Computed values

clean monoclinic ZrO2(-111) slab, surface Zr atom (bonded to 6 O, and to O of the adsorbate; 1.3 Å below the adsorbate-free surface's top heavy atom) beside intact adsorbed AlMe2(OiPr), adsorbed at a surface density of 0.75 × 10¹⁴ per cm² | r2SCAN ΔSCF on r2SCAN+rVV10 geometries (remark: its lab check passed, but had no case like this; its calibration, in a metal, may not carry over; less sure for a transition metal in a compound) | core-level Zr 3d5/2 binding energy (from the vacuum level of the adsorbate-free surface, calibrated to one measured line) 186.79 eV
hydroxylated anatase TiO2(001) slab with 4.7 terminally bound OH per nm² of surface, Zr atom (bonded to 4 Cl, and to 3 O of the surface) of intact adsorbed ZrCl4, adsorbed at a surface density of 0.78 × 10¹⁴ per cm² | HSE06 ΔSCF on r2SCAN+rVV10 geometries (remark: its lab check passed, but had no case like this; the real surface's full reconstruction is left out; its calibration, in a metal, may not carry over; less sure for a transition metal in a compound) | core-level Zr 3d5/2 binding energy (from the vacuum level of the adsorbate-free surface, calibrated to one measured line) 187.94 eV
(10-10)-oriented AlN whose outermost Al atoms each carry one NH2 and whose outermost N atoms each carry one H, Zr atom (bonded to 4 Cl, and to 2 N of the surface) of intact adsorbed ZrCl4, adsorbed at a surface density of 1.08 × 10¹⁴ per cm² | HSE06 ΔSCF on r2SCAN+rVV10 geometries (remark: its lab check passed, but had no case like this; its calibration, in a metal, may not carry over; less sure for a transition metal in a compound) | core-level Zr 3d5/2 binding energy (from the vacuum level of the adsorbate-free surface, calibrated to one measured line) 186.20 eV